{"compound": "gas-phase dissociative electron attachment e⁻ + Si(OH)(OMe)3 → Si(OMe)3 + OH⁻", "method": "CCSD(T)//ωB97X-D3(BJ)", "remark": "not checked against measurements", "thermochemical threshold E_th(0 K) [eV]": 4.16}
{"compound": "reaction Zr(CH3)2Cp2(g) + 2 SiH4(g) → ZrSi2(s) + 6 C2H4(g)", "method": "rev-vdW-DF2", "remark": "this method missed its lab check, putting depositions too far uphill", "E_elec(products) − E_elec(reactants) [eV]": 0.80, "ΔG_rxn (200 °C, each gas at 1 bar) [eV]": -1.13, "ΔG_rxn (300 °C, each gas at 1 bar) [eV]": -1.61, "ΔG_rxn (400 °C, each gas at 1 bar) [eV]": -2.07}
{"compound": "amorphous In-Zn mixed oxide with a molar In-to-Zn ratio of 1:1", "system": "In atom (neighbours O at 2.12, 2.13, 2.18, 2.25, 2.35 and 2.46 Å; nearest metal Zn at 3.00 Å; 5.98 Å from the defect) at an O vacancy holding one H (charge 0; as H on metal; the missing O was bonded to 2 In and 1 Zn; nearest metals Zn at 1.9 Å, In at 2.1 Å, In at 2.9 Å, In at 3.2 Å and In at 3.4 Å)", "method": "HSE06 on r2SCAN geometries", "remark": "not checked against measurements; a learned potential made the glass; it may ionize in a larger cell; this method's Ga and In couplings were 30 to 70% too small in two measured radicals; the isotropic part lacks core polarization; this form is never the stable one in HSE06", "¹¹⁵In hyperfine tensor average (A_xx + A_yy + A_zz)/3 [MHz]": 89.0, "principal value of A(¹¹⁵In) with the smallest magnitude [MHz]": 88.0, "principal ¹¹⁵In hyperfine coupling constant of intermediate magnitude [MHz]": 88.0, "¹¹⁵In HFCC (largest-magnitude principal component) [MHz]": 90.0}
{"compound": "transition state of the gas-phase protolysis Ru(Me-amd)2(CO)2 + CH3CH(CH3)OH → Ru(CH3CH(CH3)O)(Me-amd)(CO)2 + HMe-amd", "system": "singlet path; HMe-amd: N,N'-dimethylacetamidine, Me-amd: N,N'-dimethylacetamidinate", "method": "ωB97X-D3(BJ)", "d(Ru–N) of the breaking bond [angstrom]": 2.07, "Mayer bond order for the Ru-N bond being cleaved": 0.72, "d(H–O) of the breaking bond [angstrom]": 1.00, "Mayer bond order for the H-O bond being cleaved": 0.89, "r_Ru–O (forming bond) [angstrom]": 2.83, "Ru–O Mayer bond order (forming bond)": 0.13}